r²SCAN+rVV10 run on Cs2 Sn1 Te6 Th2 (C2/m, #12) finished: average atomic basin volume of cesium from Bader analysis = 41.1 Å³, average atomic basin volume of thorium from Bader analysis = 24.3 Å³, average atomic basin volume of tin from Bader analysis = 26.3 Å³, average atomic basin volume of tellurium from Bader analysis = 50.1 Å³
r²SCAN+rVV10 run on As1 Br3 O4 Pb3 (R3m, #160) finished: average atomic basin volume of lead from Bader analysis = 25.9 Å³, average atomic basin volume of arsenic from Bader analysis = 7.6 Å³, average atomic basin volume of oxygen from Bader analysis = 15.5 Å³, average atomic basin volume of bromine from Bader analysis = 41.3 Å³